Relaxed structures from a DFT study of an adatom of Pt on free-standing monolayer GaS

They can include metastable forms and reference structures, such as a clean host or a free molecule. Learned potentials proposed many of the starting structures, and made any amorphous part.

A slab (Ga72PtS72, charge +2), relaxed in r2SCAN+rVV10:
145
Lattice="21.4627 0 0 -10.7314 18.5873 0 0 0 21" pbc="T T F"
S -0.003 2.079 7.749
S -1.788 5.204 7.743
S 3.589 2.061 7.816
S 7.159 2.063 7.8
S 10.728 2.063 7.801
S 14.3 2.061 7.821
S 17.891 2.079 7.75
S 1.794 5.18 7.796
S 5.371 5.164 7.801
S 8.944 5.159 7.797
S 12.516 5.164 7.802
S 16.093 5.181 7.797
S -3.581 8.286 7.782
S 0.005 8.286 7.781
S 3.58 8.267 7.787
S 7.157 8.257 7.801
S 10.73 8.256 7.801
S 14.307 8.267 7.787
S 8.944 11.348 7.8
S -5.37 11.369 7.807
S -1.788 11.372 7.796
S 1.794 11.369 7.805
S 5.372 11.357 7.818
S 12.514 11.358 7.822
S -7.159 14.458 7.82
S -3.576 14.462 7.805
S 0.001 14.461 7.804
S 3.583 14.457 7.819
S -8.925 17.539 7.782
S 5.351 17.539 7.782
S 8.944 17.535 7.816
S -5.359 17.553 7.811
S -1.788 17.556 7.802
S 1.784 17.552 7.812
S 7.183 14.463 7.889
S 10.703 14.464 7.89
Ga 0.021 0.005 8.773
Ga 17.868 0.004 8.775
Ga -1.787 3.149 8.785
Ga 1.786 3.107 8.801
Ga 16.103 3.108 8.803
Ga -3.572 6.232 8.844
Ga -0.003 6.232 8.843
Ga 7.166 0.003 8.881
Ga 10.722 0.003 8.881
Ga 5.391 3.108 8.874
Ga 8.943 3.102 8.879
Ga 12.495 3.108 8.875
Ga 3.596 6.215 8.866
Ga 7.165 6.196 8.876
Ga 10.722 6.196 8.876
Ga 14.291 6.215 8.867
Ga -1.788 9.311 8.864
Ga 1.797 9.303 8.87
Ga 5.369 9.281 8.877
Ga 8.943 9.281 8.881
Ga 12.517 9.28 8.878
Ga 16.09 9.302 8.871
Ga -3.574 12.397 8.878
Ga 0 12.397 8.878
Ga 3.58 12.386 8.886
Ga 7.165 12.356 8.895
Ga 10.72 12.358 8.896
Ga 14.308 12.387 8.886
Ga -8.933 15.483 8.893
Ga -5.356 15.485 8.884
Ga -1.788 15.493 8.881
Ga 1.781 15.484 8.884
Ga 5.357 15.482 8.893
Ga -7.14 18.575 8.871
Ga 3.566 18.573 8.872
Ga 8.942 15.51 8.978
Ga 0.173 0.075 11.201
Ga 17.717 0.073 11.202
Ga 1.888 3.161 11.246
Ga 16 3.162 11.248
Ga -1.786 3.26 11.209
Ga 7.167 0.003 11.32
Ga 10.72 0.003 11.32
Ga 5.401 3.111 11.315
Ga 8.943 3.102 11.32
Ga 12.485 3.111 11.316
Ga -3.581 6.246 11.282
Ga 0.005 6.246 11.282
Ga 3.601 6.215 11.307
Ga 7.166 6.192 11.316
Ga 10.721 6.192 11.316
Ga 14.286 6.216 11.309
Ga -5.373 9.304 11.31
Ga -1.788 9.31 11.304
Ga 1.797 9.304 11.309
Ga 5.361 9.263 11.318
Ga 8.943 9.266 11.322
Ga 12.525 9.262 11.319
Ga 7.149 12.304 11.33
Ga 10.736 12.307 11.333
Ga -3.573 12.395 11.317
Ga -0.002 12.395 11.317
Ga 3.579 12.384 11.327
Ga 14.308 12.386 11.328
Ga -8.929 15.477 11.327
Ga -5.353 15.484 11.323
Ga -1.788 15.491 11.32
Ga 1.777 15.482 11.323
Ga 5.353 15.474 11.327
Ga -7.125 18.578 11.314
Ga 3.551 18.575 11.315
Ga 8.94 15.41 11.436
S -0.076 2.145 12.395
S 3.569 2.07 12.367
S 7.157 2.064 12.402
S 10.73 2.064 12.402
S 14.319 2.07 12.365
S 17.966 2.143 12.393
S -1.788 5.232 12.374
S 1.779 5.164 12.359
S 5.366 5.163 12.389
S 8.943 5.157 12.4
S 12.521 5.164 12.39
S 16.108 5.165 12.36
S 7.152 8.245 12.398
S 10.734 8.244 12.399
S -3.581 8.278 12.382
S 0.005 8.277 12.381
S 3.568 8.252 12.403
S 14.319 8.253 12.404
S 5.35 11.321 12.401
S 8.943 11.317 12.424
S 12.536 11.323 12.399
S -5.364 11.362 12.391
S -1.788 11.361 12.391
S 1.788 11.362 12.391
S 7.105 14.373 12.401
S 10.779 14.378 12.401
S -7.149 14.46 12.4
S -3.573 14.458 12.398
S -0.003 14.457 12.398
S 3.572 14.458 12.4
S -8.947 17.568 12.405
S -5.36 17.557 12.395
S -1.788 17.556 12.402
S 1.785 17.556 12.394
S 5.374 17.565 12.404
Pt 19.677 0.368 12.711
S 8.934 16.894 13.257

A slab (Ga72PtS72, charge +2), relaxed in r2SCAN+rVV10:
145
Lattice="21.4627 0 0 -10.7314 18.5873 0 0 0 21" pbc="T T F"
S -0.019 2.093 7.787
S 3.586 2.053 7.813
S 7.163 2.055 7.82
S 10.736 2.06 7.828
S 14.311 2.089 7.801
S 17.883 2.122 7.809
S -1.791 5.196 7.821
S 1.781 5.159 7.821
S 5.365 5.15 7.811
S 8.945 5.154 7.811
S 12.522 5.167 7.813
S 16.089 5.209 7.804
S 3.567 8.241 7.815
S 7.156 8.245 7.817
S -3.575 8.294 7.826
S 0.006 8.279 7.827
S 10.741 8.253 7.815
S 14.303 8.295 7.819
S 5.353 11.332 7.815
S 8.969 11.337 7.819
S -5.363 11.382 7.839
S -1.773 11.376 7.843
S -3.556 14.462 7.845
S -8.881 17.52 7.766
S -5.329 17.544 7.826
S 1.806 17.543 7.843
S -1.757 17.551 7.841
S 1.808 11.37 7.855
S 12.508 11.386 7.855
S -7.152 14.459 7.855
S 0.031 14.463 7.857
S 3.619 14.463 7.885
S 10.694 14.482 7.949
S 5.426 17.538 7.898
S 8.958 17.533 7.871
S 7.184 14.439 7.963
Ga 0.082 0.007 8.746
Ga 14.337 0.015 8.788
Ga 17.937 0.073 8.847
Ga 1.794 3.091 8.847
Ga 7.181 0 8.905
Ga 10.74 0.009 8.91
Ga 5.38 3.096 8.889
Ga 8.939 3.101 8.895
Ga 12.504 3.118 8.887
Ga -1.786 3.151 8.892
Ga 16.076 3.163 8.867
Ga -3.585 6.239 8.892
Ga 0.006 6.222 8.895
Ga 3.583 6.182 8.892
Ga 7.155 6.18 8.888
Ga 10.725 6.193 8.888
Ga 14.291 6.236 8.884
Ga -5.369 9.318 8.905
Ga -1.781 9.311 8.91
Ga 1.801 9.292 8.909
Ga 5.358 9.256 8.89
Ga 8.95 9.263 8.893
Ga 12.51 9.305 8.905
Ga 7.161 12.284 8.897
Ga -7.15 12.392 8.929
Ga -3.566 12.397 8.92
Ga 0.014 12.392 8.929
Ga 3.6 12.371 8.937
Ga -8.921 15.491 8.931
Ga -5.346 15.485 8.916
Ga -1.769 15.487 8.923
Ga 1.81 15.476 8.936
Ga -7.113 18.576 8.877
Ga 10.718 12.371 8.953
Ga 5.383 15.463 8.984
Ga 8.935 15.513 9.04
Ga 0.275 0.01 11.159
Ga 14.018 0.21 11.205
Ga 7.186 0.002 11.344
Ga 18.006 0.313 11.261
Ga 1.855 3.084 11.29
Ga 5.384 3.095 11.33
Ga 8.93 3.104 11.335
Ga 12.471 3.142 11.334
Ga -1.819 3.238 11.336
Ga 16.013 3.229 11.301
Ga 0.006 6.229 11.332
Ga 3.571 6.157 11.332
Ga 7.15 6.169 11.327
Ga 10.72 6.186 11.328
Ga -3.6 6.263 11.332
Ga 14.277 6.259 11.321
Ga 5.336 9.207 11.331
Ga 8.957 9.226 11.334
Ga -5.374 9.326 11.344
Ga 1.799 9.288 11.348
Ga 12.506 9.305 11.345
Ga 7.142 12.129 11.313
Ga -7.075 18.576 11.322
Ga 10.716 0.021 11.358
Ga -1.781 9.313 11.35
Ga -7.153 12.392 11.366
Ga -3.566 12.396 11.359
Ga 0.016 12.394 11.367
Ga 3.601 12.361 11.382
Ga 10.714 12.354 11.394
Ga 5.461 15.342 11.415
Ga -8.927 15.482 11.371
Ga -5.344 15.481 11.355
Ga -1.765 15.484 11.361
Ga 1.826 15.479 11.372
Ga 8.853 15.341 11.503
S 3.584 2.047 12.408
S 7.158 2.061 12.42
S 10.727 2.078 12.428
S 14.306 2.088 12.434
S 17.797 2.274 12.438
S 1.762 5.108 12.4
S 5.361 5.141 12.413
S 8.941 5.154 12.414
S 12.52 5.174 12.414
S 16.057 5.242 12.411
S -1.803 5.253 12.426
S 3.553 8.199 12.425
S 7.15 8.22 12.405
S 10.743 8.228 12.422
S -3.585 8.3 12.423
S 0.009 8.272 12.426
S 14.297 8.295 12.422
S 5.336 11.24 12.446
S -5.361 11.377 12.438
S -1.775 11.37 12.437
S 1.802 11.353 12.44
S 12.519 11.361 12.447
S 7.122 14.13 12.431
S -7.146 14.464 12.441
S -3.556 14.463 12.437
S 0.034 14.47 12.444
S -8.875 17.567 12.442
S -5.325 17.553 12.427
S -1.759 17.556 12.44
S -0.088 2.126 12.489
S 8.957 11.261 12.454
S 3.61 14.463 12.48
S 10.737 14.458 12.488
S 1.847 17.576 12.452
S 6.119 17.341 12.647
Pt 19.971 0.209 12.768
S 8.165 16.936 13.234

A slab (Ga72PtS72, charge +2, net moment 2 μB), relaxed in r2SCAN+rVV10:
145
Lattice="21.4627 0 0 -10.7314 18.5873 0 0 0 21" pbc="T T F"
S 17.891 2.08 7.746
S -1.785 5.183 7.739
S 1.792 5.174 7.741
S 12.524 5.155 7.749
S 16.095 5.171 7.744
S 0.008 8.273 7.749
S 3.573 8.265 7.749
S 14.31 8.26 7.743
S 0 2.076 7.755
S 3.58 2.059 7.759
S 7.153 2.063 7.754
S 10.732 2.062 7.753
S 14.305 2.057 7.759
S 5.363 5.156 7.753
S 8.945 5.152 7.759
S -3.58 8.27 7.757
S 7.151 8.255 7.797
S 10.741 8.253 7.782
S -5.378 11.365 7.777
S -1.785 11.365 7.794
S 1.799 11.369 7.758
S 5.364 11.37 7.788
S 8.946 11.361 7.811
S 12.522 11.364 7.763
S -7.172 14.461 7.784
S -3.585 14.464 7.807
S 0.009 14.464 7.789
S 3.591 14.465 7.777
S -8.936 17.544 7.771
S 5.354 17.543 7.761
S 8.942 17.545 7.846
S -5.372 17.557 7.777
S -1.79 17.562 7.779
S 1.79 17.556 7.77
S 7.188 14.484 7.892
S 10.698 14.481 7.887
Ga 0.027 0.015 8.802
Ga 3.578 0.004 8.847
Ga 7.149 0.01 8.841
Ga 10.735 0.009 8.84
Ga 14.301 0 8.843
Ga 17.852 0.018 8.79
Ga -1.787 3.13 8.802
Ga 1.8 3.115 8.796
Ga 5.372 3.095 8.832
Ga 8.943 3.086 8.832
Ga 12.512 3.097 8.831
Ga 16.089 3.109 8.792
Ga -3.58 6.205 8.819
Ga 0.008 6.212 8.819
Ga 3.582 6.2 8.822
Ga 7.154 6.168 8.827
Ga 10.738 6.174 8.828
Ga 14.302 6.2 8.823
Ga -1.785 9.283 8.829
Ga 1.792 9.304 8.831
Ga 5.347 9.292 8.831
Ga 8.953 9.278 8.834
Ga 12.539 9.295 8.832
Ga 16.088 9.29 8.831
Ga -3.588 12.386 8.838
Ga 0.018 12.393 8.84
Ga -1.782 15.502 8.84
Ga 3.569 12.405 8.855
Ga 7.15 12.378 8.868
Ga 10.751 12.373 8.869
Ga 14.299 12.396 8.856
Ga -8.932 15.497 8.888
Ga -5.387 15.498 8.852
Ga 1.802 15.499 8.85
Ga 5.349 15.499 8.883
Ga 8.947 15.526 9.01
Ga 0.17 0.087 11.229
Ga 17.705 0.081 11.217
Ga 16.018 3.145 11.231
Ga -1.782 3.226 11.231
Ga 1.871 3.16 11.235
Ga 3.593 0.004 11.29
Ga 7.151 0.01 11.28
Ga 10.73 0.01 11.279
Ga 5.38 3.098 11.272
Ga 8.943 3.086 11.272
Ga 12.506 3.097 11.271
Ga -3.586 6.218 11.259
Ga 0.016 6.23 11.259
Ga 3.587 6.204 11.262
Ga 7.155 6.163 11.268
Ga 10.738 6.168 11.268
Ga 14.301 6.198 11.263
Ga -1.784 9.284 11.271
Ga 1.793 9.307 11.27
Ga 5.339 9.274 11.274
Ga 8.953 9.262 11.283
Ga 12.549 9.273 11.273
Ga 16.089 9.29 11.27
Ga 7.131 12.331 11.303
Ga 10.772 12.32 11.3
Ga -3.586 12.384 11.284
Ga 0.016 12.391 11.282
Ga 3.565 12.4 11.294
Ga 14.303 12.389 11.295
Ga -8.93 15.478 11.322
Ga -5.381 15.495 11.292
Ga -1.782 15.501 11.285
Ga 1.796 15.496 11.29
Ga 5.346 15.488 11.318
Ga 3.55 18.584 11.286
Ga 8.954 15.431 11.476
S 1.795 5.181 12.347
S 5.362 5.159 12.345
S 8.946 5.151 12.341
S 12.526 5.155 12.348
S 16.097 5.167 12.343
S 7.146 8.24 12.309
S 10.747 8.237 12.324
S -3.582 8.269 12.34
S 0.011 8.276 12.348
S 8.947 11.321 12.341
S -5.367 11.352 12.349
S -1.785 11.357 12.321
S -3.577 14.459 12.325
S 0.001 14.459 12.341
S -1.791 17.563 12.345
S 3.577 2.075 12.356
S 7.154 2.067 12.36
S 10.731 2.066 12.359
S 14.309 2.068 12.351
S -0.006 2.186 12.391
S 17.907 2.184 12.396
S -1.782 5.233 12.353
S 14.32 8.242 12.359
S 3.566 8.251 12.352
S 5.338 11.322 12.357
S 12.549 11.31 12.383
S 1.789 11.359 12.367
S 7.094 14.37 12.386
S 10.796 14.352 12.395
S -7.144 14.451 12.388
S 3.565 14.458 12.389
S -8.933 17.565 12.401
S -5.363 17.56 12.363
S 1.777 17.559 12.366
S 5.347 17.569 12.401
Pt 19.659 0.395 12.652
S 8.973 16.921 13.261

A slab (Ga72PtS72), relaxed in r2SCAN+rVV10:
145
Lattice="21.4627 0 0 -10.7314 18.5873 0 0 0 21" pbc="T T F"
S -8.852 17.502 7.899
S 7.152 2.07 8.011
S 10.737 2.067 8.022
S 5.361 5.163 8.019
S 8.94 5.167 8.011
S 12.519 5.164 8.026
S -3.568 8.243 8.041
S 3.569 8.262 8.025
S 7.148 8.265 8.021
S 10.727 8.262 8.011
S 14.31 8.256 8.021
S -5.352 11.343 8.008
S -1.776 11.344 8.034
S 1.795 11.356 8.045
S 5.362 11.367 8.026
S 8.941 11.364 8.021
S 12.515 11.36 8.012
S -7.129 14.43 8
S -3.554 14.444 8.011
S 0.02 14.454 8.035
S -5.329 17.547 7.999
S -1.767 17.551 8.009
S 1.81 17.556 8.042
S -0.015 2.082 8.103
S 3.557 2.076 8.069
S 14.321 2.071 8.063
S 1.777 5.141 8.119
S 16.098 5.15 8.062
S -0.001 8.238 8.061
S 3.597 14.469 8.063
S 7.167 14.479 8.122
S 10.712 14.469 8.071
S 8.921 17.559 8.105
S 17.905 2.054 8.222
S -1.791 5.116 8.156
S 5.405 17.58 8.159
Ga -10.635 18.532 8.924
Ga 7.183 0.003 9.079
Ga 10.743 0.002 9.097
Ga 5.376 3.106 9.105
Ga 8.944 3.103 9.086
Ga 12.516 3.104 9.111
Ga 3.592 6.206 9.115
Ga 7.152 6.197 9.09
Ga 10.727 6.199 9.089
Ga 14.302 6.197 9.11
Ga -5.361 9.284 9.096
Ga -1.787 9.283 9.123
Ga 1.788 9.288 9.12
Ga 5.359 9.298 9.096
Ga 8.941 9.295 9.091
Ga 12.516 9.291 9.086
Ga -3.568 12.379 9.092
Ga 0.006 12.389 9.112
Ga 3.582 12.395 9.121
Ga 7.153 12.374 9.117
Ga 10.729 12.379 9.107
Ga 14.32 12.365 9.08
Ga -8.908 15.472 9.063
Ga -5.342 15.477 9.073
Ga -1.773 15.488 9.092
Ga 1.799 15.494 9.125
Ga -7.121 18.567 9.062
Ga 14.298 0.018 9.157
Ga 1.779 3.079 9.2
Ga 16.071 3.113 9.192
Ga -0.008 6.197 9.185
Ga 17.865 6.196 9.155
Ga 5.361 15.496 9.189
Ga 8.955 15.508 9.203
Ga -1.776 3.082 9.309
Ga 7.175 18.585 9.308
Ga -10.372 18.38 11.325
Ga 7.188 0.006 11.515
Ga 10.719 0.003 11.535
Ga 5.378 3.106 11.541
Ga 8.936 3.106 11.523
Ga 12.489 3.111 11.549
Ga 3.607 6.233 11.544
Ga 7.154 6.197 11.529
Ga 10.719 6.203 11.526
Ga 14.282 6.216 11.548
Ga 5.36 9.297 11.535
Ga 8.942 9.293 11.529
Ga 12.51 9.296 11.523
Ga 16.088 9.304 11.534
Ga 7.136 12.346 11.546
Ga -3.573 12.386 11.529
Ga -0.002 12.393 11.548
Ga 10.731 12.377 11.543
Ga 14.321 12.36 11.515
Ga -8.885 15.424 11.508
Ga -5.338 15.474 11.511
Ga -1.781 15.49 11.53
Ga -7.068 18.57 11.507
Ga 14.248 0.017 11.587
Ga 16.018 3.144 11.625
Ga -0.02 6.215 11.617
Ga 17.841 6.24 11.585
Ga -1.795 9.299 11.562
Ga 1.787 9.297 11.559
Ga 3.573 12.392 11.56
Ga 1.781 15.493 11.564
Ga 5.339 15.498 11.621
Ga 1.783 3.12 11.651
Ga 8.921 15.483 11.654
Ga -1.775 3.101 11.76
Ga 7.159 18.572 11.759
S 3.616 2.034 12.615
S 7.162 2.063 12.602
S 10.703 2.069 12.609
S 1.841 5.23 12.634
S 5.377 5.167 12.618
S 8.938 5.167 12.602
S 12.492 5.18 12.615
S -3.603 8.308 12.641
S 3.588 8.281 12.631
S 7.153 8.262 12.6
S 10.726 8.264 12.603
S 14.292 8.284 12.609
S 5.353 11.339 12.632
S 8.946 11.347 12.62
S -5.363 11.361 12.608
S -1.793 11.369 12.621
S 1.782 11.362 12.627
S 12.527 11.354 12.603
S -7.112 14.417 12.589
S 7.122 14.377 12.637
S 10.779 14.44 12.617
S -3.567 14.451 12.599
S -0.011 14.455 12.621
S -8.771 17.457 12.643
S -5.31 17.539 12.589
S -1.789 17.552 12.608
S 1.735 17.554 12.642
S 14.235 2.083 12.67
S 16.046 5.219 12.669
S -1.856 5.266 12.684
S -0.002 8.294 12.655
S 3.548 14.442 12.657
S 5.244 17.563 12.686
S 17.764 2.136 12.753
Pt 20.351 0.639 12.867
S 0.077 2.567 13.097
S 8.544 17.235 13.101

A slab (Ga72PtS72), relaxed in r2SCAN+rVV10:
145
Lattice="21.4627 0 0 -10.7314 18.5873 0 0 0 21" pbc="T T F"
S 8.849 17.496 7.895
S 10.726 2.062 8.024
S 14.311 2.065 8.014
S 8.943 5.159 8.028
S 12.522 5.161 8.012
S 16.102 5.157 8.021
S 3.567 8.237 8.043
S -3.568 8.254 8.025
S 7.152 8.251 8.023
S 10.735 8.256 8.01
S 14.314 8.259 8.02
S 1.775 11.338 8.034
S 5.35 11.337 8.009
S -5.361 11.36 8.022
S -1.796 11.35 8.044
S 8.947 11.354 8.011
S 12.521 11.357 8.014
S -0.021 14.45 8.034
S 3.553 14.439 8.011
S 7.127 14.424 7.997
S 1.767 17.547 8.01
S 5.33 17.542 8.001
S -1.81 17.552 8.042
S 0.015 2.077 8.104
S 7.142 2.067 8.064
S 17.906 2.072 8.07
S -1.775 5.135 8.121
S 5.364 5.145 8.065
S 0.001 8.233 8.062
S -7.169 14.474 8.122
S -3.597 14.465 8.058
S 10.75 14.464 8.069
S -8.919 17.555 8.095
S 3.558 2.051 8.223
S 1.79 5.111 8.159
S -5.407 17.577 8.158
Ga 10.636 18.523 8.916
Ga 14.28 -0.002 9.082
Ga 8.946 3.099 9.112
Ga 12.519 3.098 9.088
Ga 16.087 3.101 9.108
Ga 7.16 6.192 9.112
Ga 10.736 6.193 9.09
Ga 14.31 6.191 9.091
Ga 17.872 6.2 9.116
Ga -5.359 9.292 9.094
Ga -1.789 9.283 9.12
Ga 1.787 9.278 9.125
Ga 5.361 9.278 9.098
Ga 8.946 9.286 9.086
Ga 12.521 9.29 9.088
Ga -3.583 12.391 9.117
Ga -0.006 12.384 9.11
Ga 3.568 12.375 9.092
Ga 7.142 12.361 9.079
Ga 10.734 12.373 9.104
Ga 14.309 12.366 9.112
Ga -1.8 15.489 9.123
Ga 1.772 15.484 9.092
Ga 5.343 15.471 9.073
Ga 8.907 15.466 9.061
Ga -0.011 18.584 9.099
Ga 7.122 18.563 9.063
Ga 7.164 0.014 9.157
Ga 5.392 3.108 9.193
Ga 19.683 3.073 9.203
Ga 0.008 6.192 9.188
Ga 3.596 6.191 9.157
Ga -5.36 15.492 9.185
Ga 12.506 15.506 9.199
Ga 1.775 3.075 9.31
Ga -7.178 18.58 9.307
Ga 10.373 18.371 11.315
Ga 14.275 0 11.517
Ga 12.526 3.101 11.526
Ga 16.086 3.1 11.544
Ga 7.181 6.212 11.55
Ga 10.744 6.198 11.527
Ga 14.308 6.192 11.529
Ga 17.856 6.228 11.545
Ga -5.359 9.292 11.532
Ga 5.374 9.299 11.535
Ga 8.952 9.291 11.523
Ga 12.52 9.289 11.527
Ga 14.325 12.338 11.54
Ga 0.001 12.388 11.546
Ga 3.573 12.381 11.53
Ga 7.141 12.356 11.514
Ga 10.732 12.372 11.539
Ga 8.882 15.42 11.506
Ga 1.78 15.485 11.53
Ga 5.338 15.468 11.51
Ga 0.012 18.585 11.536
Ga 7.069 18.565 11.508
Ga 7.213 0.013 11.587
Ga 5.446 3.141 11.627
Ga 8.973 3.107 11.55
Ga 0.02 6.212 11.621
Ga 3.622 6.237 11.588
Ga -1.788 9.293 11.558
Ga 1.795 9.295 11.564
Ga -3.575 12.389 11.557
Ga -5.339 15.494 11.615
Ga -1.783 15.488 11.562
Ga -1.783 3.116 11.655
Ga -8.921 15.483 11.651
Ga 1.775 3.1 11.761
Ga -7.164 18.571 11.758
S 17.848 2.028 12.618
S 10.759 2.064 12.611
S 14.301 2.057 12.605
S -1.841 5.227 12.638
S 8.971 5.175 12.617
S 12.525 5.163 12.604
S 16.085 5.162 12.619
S -3.588 8.277 12.63
S 3.602 8.304 12.644
S 7.171 8.28 12.611
S 10.737 8.26 12.602
S 14.309 8.258 12.598
S -5.353 11.334 12.629
S 8.936 11.35 12.602
S 12.517 11.342 12.618
S -1.784 11.359 12.624
S 1.792 11.366 12.621
S 5.363 11.357 12.609
S -7.122 14.37 12.626
S 3.566 14.447 12.6
S 7.111 14.412 12.589
S 10.684 14.435 12.611
S 0.009 14.451 12.62
S -1.737 17.548 12.642
S 1.788 17.546 12.61
S 5.311 17.533 12.589
S 8.774 17.453 12.641
S 7.228 2.078 12.672
S 5.417 5.216 12.671
S 1.856 5.262 12.688
S 0.001 8.291 12.657
S -3.55 14.438 12.656
S -5.248 17.559 12.683
S 3.699 2.133 12.753
Pt 1.109 0.628 12.861
S -0.075 2.559 13.096
S -8.543 17.227 13.105

A slab (Ga72PtS72, charge +1, net moment 1 μB), relaxed in r2SCAN+rVV10:
145
Lattice="21.4627 0 0 -10.7314 18.5873 0 0 0 21" pbc="T T F"
S -0.004 2.081 7.761
S 3.584 2.059 7.771
S 7.157 2.063 7.769
S 10.731 2.063 7.772
S 14.303 2.059 7.777
S 17.887 2.079 7.766
S -1.789 5.186 7.756
S 1.792 5.178 7.757
S 5.369 5.162 7.762
S 8.944 5.159 7.766
S 12.518 5.161 7.767
S 16.093 5.177 7.763
S -3.58 8.276 7.764
S 0.002 8.277 7.762
S 3.579 8.267 7.76
S 7.156 8.258 7.768
S 10.732 8.258 7.77
S 14.307 8.266 7.764
S -5.372 11.369 7.777
S -1.788 11.369 7.771
S 1.796 11.37 7.775
S 5.37 11.364 7.775
S 8.943 11.353 7.776
S 12.516 11.363 7.777
S -7.166 14.46 7.794
S -3.58 14.461 7.776
S 0.004 14.462 7.776
S 3.589 14.461 7.794
S -8.93 17.541 7.771
S 5.355 17.543 7.78
S -5.364 17.552 7.779
S -1.787 17.555 7.773
S 1.789 17.553 7.782
S 7.188 14.474 7.89
S 10.697 14.474 7.891
S 8.942 17.545 7.859
Ga 0.034 0.014 8.799
Ga 7.16 0.001 8.849
Ga 17.854 0.015 8.809
Ga -1.789 3.132 8.816
Ga 1.801 3.115 8.8
Ga 5.378 3.103 8.841
Ga 8.943 3.099 8.844
Ga 12.508 3.103 8.846
Ga 16.085 3.114 8.809
Ga -3.583 6.219 8.834
Ga 0.006 6.22 8.831
Ga 3.591 6.207 8.833
Ga 7.159 6.194 8.84
Ga 10.728 6.194 8.843
Ga 14.295 6.207 8.839
Ga -5.373 9.303 8.843
Ga -1.789 9.307 8.841
Ga 1.796 9.304 8.84
Ga 5.369 9.291 8.842
Ga 8.943 9.284 8.848
Ga 12.517 9.291 8.845
Ga -3.578 12.396 8.849
Ga 0.001 12.396 8.849
Ga -1.788 15.491 8.85
Ga 10.727 0.001 8.851
Ga 3.584 12.39 8.86
Ga 7.159 12.357 8.874
Ga 10.727 12.357 8.875
Ga 14.302 12.389 8.861
Ga -8.933 15.488 8.888
Ga -5.364 15.487 8.857
Ga 1.787 15.487 8.858
Ga 5.357 15.487 8.891
Ga -7.142 18.583 8.85
Ga 3.566 18.584 8.857
Ga 8.942 15.513 9.011
Ga 0.191 0.083 11.224
Ga 17.705 0.082 11.237
Ga -1.789 3.231 11.245
Ga 1.873 3.156 11.237
Ga 16.015 3.154 11.246
Ga 7.163 0.001 11.286
Ga 10.723 0.001 11.288
Ga 5.386 3.105 11.28
Ga 8.943 3.099 11.283
Ga 12.501 3.104 11.285
Ga -3.59 6.236 11.273
Ga 0.014 6.236 11.269
Ga 3.594 6.208 11.272
Ga 7.159 6.189 11.279
Ga 10.727 6.189 11.281
Ga 14.292 6.208 11.278
Ga -5.372 9.305 11.281
Ga -1.788 9.307 11.279
Ga 1.796 9.305 11.278
Ga 5.36 9.272 11.281
Ga 8.943 9.269 11.289
Ga 12.525 9.273 11.284
Ga 7.14 12.308 11.304
Ga 10.745 12.308 11.305
Ga -3.576 12.394 11.287
Ga -0.001 12.394 11.287
Ga 3.58 12.383 11.299
Ga 14.306 12.383 11.301
Ga -8.929 15.471 11.322
Ga -5.358 15.483 11.295
Ga -1.789 15.489 11.288
Ga 1.781 15.483 11.297
Ga 5.352 15.471 11.324
Ga -7.123 18.581 11.292
Ga 3.547 18.581 11.299
Ga 8.942 15.415 11.472
S 1.793 5.177 12.349
S 3.579 2.071 12.355
S 7.156 2.065 12.363
S 10.729 2.065 12.365
S 14.307 2.07 12.362
S -0.011 2.188 12.404
S 17.899 2.189 12.41
S -1.787 5.239 12.363
S 5.366 5.162 12.356
S 8.942 5.158 12.36
S 12.519 5.162 12.36
S 16.093 5.178 12.354
S 7.15 8.244 12.359
S 10.736 8.245 12.361
S -3.582 8.281 12.357
S 0.006 8.28 12.355
S 3.57 8.253 12.359
S 14.315 8.254 12.363
S 5.344 11.316 12.381
S 8.943 11.317 12.389
S 12.541 11.317 12.383
S -5.362 11.361 12.366
S -1.788 11.363 12.361
S 1.786 11.361 12.364
S 7.093 14.351 12.395
S 10.791 14.354 12.395
S -7.14 14.452 12.384
S -3.573 14.457 12.367
S -0.005 14.456 12.368
S 3.563 14.451 12.385
S -8.922 17.561 12.404
S -5.354 17.554 12.371
S -1.789 17.555 12.366
S 1.776 17.554 12.374
S 5.347 17.56 12.407
Pt 19.685 0.403 12.642
S 8.928 16.925 13.244
